Calculated properties

Compound & Space group & Method & Bulk modulus [GPa] \\
\hline
Ni$_3$RuSc$_4$ & P4/mmm & DFT (r2SCAN) & 124 \\